Computed values

When GeO8Si3 (space group P3, #143) (at p = 1.5 GPa) is calculated with rigid-ion Morse (force field), the V/N is 17.2 Å³ per atom. When BiHf2KO6 (space group Pmm2, #25) ([100] axis strained uniaxially by +3%) is calculated with DFT (PBEsol), the V/N is 14.1 Å³ per atom. We ran rSCAN on AlAsGaP (space group Pmm2, #25) ([010] axis strained uniaxially by -1.6%) and found that its V/N is 21.5 Å³ per atom. When Ag2Na2Cl3Br (space group Pmm2) (+1.6% biaxial strain in the (001) plane) is calculated with PET-OMAD-S (machine-learned potential), the V/N is 22.3 Å³ per atom.